interstitial O in amorphous Ga-Zn oxide (Ga:Zn = 1:2)
functional: HISS
remark: a learned potential made the glass; not checked against measurements; it may sooner change its charge at most sites; a lower hop is often missed
standard deviation over sites of the lowest single-hop barrier (charge 0, the O-O bond passes to another pair of O): 0.39 eV

amorphous Ga-Zn-O with Ga:Zn = 5:1, O atom (bonded to 1 Ga and 2 Zn; 2.79 Å from the defect) at an O vacancy holding one H (charge -1; as H on metal; the missing O was bonded to 3 Ga; nearest metals Ga at 1.6 Å, Ga at 2.1 Å, Ga at 2.2 Å, Zn at 3.2 Å and Ga at 3.6 Å)
functional: DFT-r2SCAN
remark: not checked against measurements; a learned potential made the glass; metals trap two of the electrons; without the cell's charged background, about 0.2 eV higher per unit of positive charge; with the core hole its sign may differ
initial-state O 1s binding-energy shift (relative to its element's mean in the defect-free film): -0.54 eV
initial-state O 1s binding-energy shift (relative to the same atom without the defect): -0.09 eV

Ru(0001), with a quarter layer of O in hcp hollows (2×2), surface Ru atom (bonded to 9 Ru, and to P of the adsorbate; 1.1 Å below the adsorbate-free surface's top heavy atom) beside intact adsorbed PCl3, coverage 0.99 per nm²
functional: RPBE ΔSCF on r2SCAN+rVV10 geometries
remark: its lab check passed, but had no case like this; at best metastable, as a reacted form is lower
core-level Ru 3d5/2 binding energy (from the Fermi level, calibrated to one measured line): 279.63 eV
core-level Ru 3d5/2 binding-energy shift (relative to the substrate's own line): -0.37 eV

HfO2:Al,Gd (antipolar Pbca, Al = 6.25% of cations, Gd = 6.25% of cations, compensating V_O = 3.12% of O sites), fully relaxed, single Hf28Al2Gd2O62 SQS
functional: r2SCAN+rVV10
effective coordination number of Al: 5.4
mean bond length of Al: 1.930 Å
effective coordination number of Hf: 6.6
mean bond length of Hf: 2.122 Å
effective coordination number of Gd: 6.3
mean bond length of Gd: 2.300 Å

Al(CH3CH(CH2)CH3)2(Me-amd) adsorbed on Al/Co-terminated CoAl(110), Me-amd: N,N'-dimethylacetamidinate
functional: detailed balance with unit sticking on r2SCAN+rVV10//rev-vdW-DF2
remark: the same calculation in rev-vdW-DF2 missed its lab check on binding energies; the program warned about an electronic state; the slab's lower magnetic state isn't used
log10 of the desorption rate constant in s⁻¹ (300 °C): 0.2

amorphous In-Zn oxide (In:Zn = 2:1), O atom (bonded to 3 In and 1 Zn; 3.68 Å from the defect) at an O vacancy with one H 2.5 Å away (charge -1; as H on metal; the missing O was bonded to 4 In; the metals nearest to the vacant site are In at 1.6 Å, In at 1.9 Å, In at 2.4 Å, In at 2.6 Å and Zn at 3.6 Å)
functional: HSE06 on r2SCAN geometries
remark: such values missed their lab check; a learned potential made the glass; it may ionize in a larger cell; metals trap two of the electrons, and in HSE06 such forms are almost never as stable as charge +1
quadrupole coupling C_Q of ¹⁷O: 2.09 MHz

HfZrO4 in Pc, Mg on Hf's site next to W on Hf's site, polar orthorhombic phase, Hf and Zr in alternate (001) planes, charge -2, spin 1, about C1 symmetry
functional: r2SCAN on HSE06 geometries
net spin on all the Hf atoms: 0.03 electrons
net spin on all the Mg atoms: 0.00 electrons
net spin on all the O atoms: 0.42 electrons
net spin on all the W atoms: 1.47 electrons
net spin on all the Zr atoms: 0.08 electrons

the reaction SiH4* → SiH3* + H* on Si-terminated NbSi2(10-12) precovered with 9.1 Cl per nm², 1.53 nm² cell
functional: r2SCAN+rVV10//rev-vdW-DF2
remark: the same calculation in rev-vdW-DF2 missed its lab check on clean surfaces' barriers; the surface itself rearranges; an adsorbed state may be short-lived; the layer has a lower arrangement that the search missed; the layer rearranges into a higher form than its reference, and a lower one may exist; the search may have missed a lower arrangement of the layer; may include a further rebuilding of the surface; the barrier may be far too high, as the top wasn't joined to the reactant; no saddle, as the path falls straight to the products
energy of the proposed path's top above the adsorbed reactant: 0.54 eV

gas-phase reaction Rh(EtCp)(CO)2 + NH2 ⟶ Rh(cyclo[C(CH2CH2)CHCHCHCH])(CO)2 + NH3, an abstraction
functional: ωB97X-D3(BJ)
C-H distance (reacting bond in the first reactant): 1.10 Å
C-H Mayer bond order (reacting bond in the first reactant): 0.97
Hirshfeld charge on the Rh in the first reactant: 0.21 e
Hirshfeld charge on the C at the reaction site in the first reactant: -0.12 e

cubic boron monophosphide, Cl at the P position
functional: r2SCAN with HSE06 band edges
remark: unreliable, as a larger cell changes the relaxation energy greatly
relaxation energy (electron capture at charge +2): 0.23 eV

SiH3N(CH3)2/Si-terminated CoSi2(111) with an Cl precoverage of 9.0 nm⁻², lateral cell area: 1.12 nm²
functional: rev-vdW-DF2
remark: the surface itself rearranges; may include a further rebuilding of the surface
C-N bond length within the adsorbate: 1.45 Å
N-Si bond length within the adsorbate: 1.74 Å
longest Si-H bond length within the adsorbate: 1.50 Å

amorphous In-Zn-O with In:Zn = 5:1, H atom (neighbours In at 1.85 Å (which has 5 O), In at 1.88 Å (5 O); nearest O at 2.62 and 2.67 Å) at interstitial H (charge -1; as H on metal; nearest metals In at 1.9 Å, In at 1.9 Å, In at 3.1 Å, In at 3.3 Å and Zn at 3.4 Å)
functional: HSE06 on r2SCAN geometries
remark: such values missed their lab check, which had only other elements; a learned potential made the glass; usually not the lowest form at this charge
quadrupole coupling C_Q of ²H: 0.068 MHz
field-gradient asymmetry η: 0.21

cubic magnesium monoxide in No. 225, struck O lattice atom, struck atom bonded to 6 Mg, 81 eV transferred, single event, 184 atoms per cell, 0 K, initial momentum along [0.63 1 -0.58], 40° off the direction to a bonded atom, Mg lying 3.5 Å downrange at a lateral offset of 0.9 Å
functional: r2SCAN molecular dynamics
potential energy over the perfect crystal's (at 312.9 fs): 24.57 eV

GaF3(01-12) with one added GaF3 unit, ligand transfer F* + Hhfac → hfac* + HF, which hands hfac to the added Ga atom (originally bonded to 6 F), 2.01 nm² cell
functional: HSE06-D3(BJ)//r2SCAN+rVV10
remark: r2SCAN+rVV10 missed its lab check on barriers; a bond has opened before the start, over an unknown barrier; a lower path may exist; a surface atom is also pulled from its site; the barrier may be largely the molecule's release from another site
activation barrier (from the adsorbed state): 0.58 eV
transition-state energy (relative to the separated reactants): -0.10 eV
reverse barrier (from the adsorbed products): 0.66 eV

perovskite SrZrO3 with 1 Bi and 1 Li both substituting for Sr per 8 formula units, lowest-energy ordering sampled, stress-free Pm structure, pseudocubic axes labeled so that a ≤ b ≤ c
functional: DFT-PBEsol
remark: the same calculation in PBEsol on the r2SCAN+rVV10 structure missed its lab check
optical permittivity along a: 4.85
optical permittivity along b: 4.80
optical permittivity along c: 4.89

reaction Si2H6* + F* → SiH3SiH2* + HF* on Si-terminated PtSi(011) (axes b < a < c) precovered with 5.1 F per nm², lateral cell area: 1.58 nm²
functional: r2SCAN+rVV10//rev-vdW-DF2
remark: the same calculation in rev-vdW-DF2 missed its lab check on clean surfaces' barriers; the surface itself rearranges; only an estimate, as no saddle converged
reverse activation barrier from the separately adsorbed products: 1.22 eV

amorphous In-Ga-Zn oxide (In:Ga:Zn = 1:1:4), Ga atom (bonded to 4 O; 3.30 Å from the defect) at an O vacancy with one H 3.4 Å away (charge -1; as H on metal; the missing O was bonded to 1 Ga and 2 Zn; the metals nearest to the vacant site are Zn at 1.6 Å, Zn at 1.7 Å, Zn at 2.1 Å, Zn at 2.2 Å and Zn at 3.3 Å)
functional: HSE06 on r2SCAN geometries
remark: such values missed their lab check; a learned potential made the glass; it may ionize in a larger cell; metals trap two of the electrons, and in HSE06 such forms are almost never as stable as charge +1; includes a lasting rearrangement of the glass
quadrupole coupling C_Q of ⁷¹Ga: -7.8 MHz

gaseous LaEt3, name: triethyllanthanum
functional: binary-encounter-Bethe (BEB) theory on G0W0 levels//ωB97X-D3(BJ)
remark: not checked against measurements
total electron-impact ionization cross section at 8 eV: 0.307 Å²
total electron-impact ionization cross section at 10 eV: 1.95 Å²
total electron-impact ionization cross section at 12 eV: 3.42 Å²
total electron-impact ionization cross section at 15 eV: 6.60 Å²
total electron-impact ionization cross section at 20 eV: 12.4 Å²
total electron-impact ionization cross section at 30 eV: 20.2 Å²

metathesis reaction TiBr4 + Ga(CH3)3 → Ti(CH3)Br3 + Ga(CH3)2Br in the gas phase
functional: r2SCAN-D4//ωB97X-D3(BJ)
remark: not checked against measurements
reaction enthalpy at 298 K: 4.6 kJ/mol

SiH2Cl2(ads) → SiHCl2(ads) + H(ads) on C54 TiSi2(111) (Si termination, CH3 precoverage 10.3 nm⁻²), lateral cell area: 1.36 nm²
functional: rev-vdW-DF2
remark: this method missed its lab check on clean surfaces' barriers; the layer has a lower arrangement that the search missed; the surface itself rearranges; counts from the reactant's rearranged layer; may include a further rebuilding of the surface; the barrier may be too low, as DFT didn't follow the whole path
energy of the transition state relative to the gas-phase reactant: 1.48 eV

bare rutile SnO2(110), band of the Sn-Cl stretch of Cl bonded to Sn (one mode per cell) at the reacting site after the step HfCl4 → HfCl3* + Cl*, 1.3 nm² cell
functional: rev-vdW-DF2
remark: the product may have lower forms
mean length of the stretching bonds: 2.372 Å

V2N in P-31m, Re migration by the vacancy mechanism, on V's site, paired with a vacancy of V
functional: optB86b-vdW on r2SCAN geometries
remark: not checked against measurements; activation energies built on it missed their lab check
migration barrier (within the (001) plane): 3.32 eV
upper bound on the migration barrier (in all three dimensions): 3.32 eV
top of the highest hop in which the guest moves (above the lowest guest-vacancy pair): 3.34 eV

bixbyite diindium trioxide, Cd at the In position, charge +1, spin 1, on the In site with 6 O at a mean 2.19 Å, about C2 symmetry, nucleus: O with 3 In at 2.19 to 2.29 Å and 1 Cd at 2.36 Å, with the most spin, mean of 2 alike
functional: r2SCAN on HSE06 geometries
remark: a lower, rearranged state exists
quadrupole coupling eQVzz/h of ¹⁷O: -6.82 MHz
net spin on the atom (in its Voronoi cell): 0.460 electrons

N substituting for O near the interface of Al2O3 on Al0.25Ga0.75N(0001), 1.7 Å from the N-face Al0.25Ga0.75N (000-1) interface (interface 2) into the amorphous Al2O3, bonded to 3 Al
functional: DFT-HSE06
remark: one site in one model; a metastable level; this method missed its lab check; includes rebonding
mass-weighted displacement ΔQ between the charge states (+1/0): 8.4 amu^½ Å